DFT results

crystal & symmetry & case & functional & remark & surface formation energy [J m-2] & expt. \\
\hline
TaMoN & #129 & (100) slab, 6.2 Å film & PBE & - & 3.05 & - \\
LiMgPtSn & #216 & (110) slab, 4.5 Å film & SevenNet-l3i5 (machine-learned potential) & - & 0.61 & - \\
hexagonal CdTe & - & (10-10) slab, 8.1 Å film & LDA & doubtful: it includes the strain energy of another functional's geometry & 0.30 & - \\
CaZrAl2Pb2 & I4mm & (100) surface, 4.3 Å film & PBEsol & doubtful: it includes the strain energy of another functional's geometry & 0.99 & - \\
ScCu2N2I & P-6m2 & (11-20) surface, 4.8 Å film & PBEsol & - & 0.71 & - \\
Ga2S3 & #148 & (11-20) slab, 9.3 Å film & PBE & doubtful: the cells may differ in a second way, such as a distortion that only some of them made, so their differences needn't come from the stated change & -0.06 & - \\
Ti2SiGe & #12 & (010) slab, 5.5 Å film & PET-OMat-S (machine-learned potential) & - & 1.57 & - \\
AgScS2 & #160 & (11-20) slab, 3.8 Å film & PBE & - & 0.34 & - \\
TaMoC2 & #187 & (11-20) slab, 8.9 Å film & r²SCAN & - & 3.06 & - \\
B2 NiMn & - & (110) slab, 8.3 Å film & r²SCAN & doubtful: it includes the strain energy of another functional's geometry & 2.03 & - \\
tetragonal GeAs & - & (100) slab, 9.3 Å film & WC & doubtful: it includes the strain energy of another functional's geometry & 0.71 & - \\
PtPdZn2 & Cmcm & (001) surface, 6.1 Å film & PBEsol & - & 1.68 & - \\
TiSi & Cmmm & (010) surface, 8.1 Å film & LDA & - & 1.48 & - \\
BaTeS2 & #113 & (100) slab, 14.4 Å film & PW91 & doubtful: it includes the strain energy of another functional's geometry & 0.27 & - \\
Au & #229 & (111) slab, 17.8 Å film & PET-OMat-S (machine-learned potential) & - & 0.91 & Au (fcc, Fm-3m): mean surface energy = 1.4 J/m² \\
H2Cd2O2BrCl & #156 & (11-20) slab, 7.4 Å film & PBEsol & - & 0.34 & - \\
RuCoSi2 & P21 & (001) surface, 4.6 Å film & PBEsol & - & 2.17 & - \\
AgAl5 & #12 & (100) slab, 14.0 Å film & MACE-MPA-0 (machine-learned potential) & - & 0.70 & - \\
PdAs2 & Pa-3 & (001) surface, 12.2 Å film & PBEsol & doubtful: it includes the strain energy of another functional's geometry & 0.89 & - \\
Sn & #225 & (111) slab, 10.9 Å film & PBE & - & 0.28 & Sn (I41/amd): mean surface energy = 0.673 J/m² (at melting point, in vacuum, zero creep) \\
WMoGeSi3 & #38 & (010) slab, 9.1 Å film & r²SCAN & - & 2.19 & - \\
Cu2Al3 & P-3m1 & (0001) surface, 5.1 Å film & revPBE & doubtful: it includes the strain energy of another functional's geometry & 1.01 & - \\
hafnon (HfSiO4) & - & (110) slab, 7.0 Å film & PW91 & doubtful: it includes the strain energy of another functional's geometry & 1.20 & - \\
TiMoSi2 & #31 & (100) slab, 3.9 Å film & SevenNet-l3i5 (machine-learned potential) & - & 1.72 & - \\